| crystal | symmetry | system | theory | remark | defect formation enthalpy ΔHf [eV] |
|---|---|---|---|---|---|
| monoclinic Cu11Sb3 | Pm | neutral copper monovacancy (site 4 of 11), 28-site supercell, μ_Cu at the Cu-rich limit | LDA | doubtful: it includes the strain energy of another functional's geometry | 0.5 |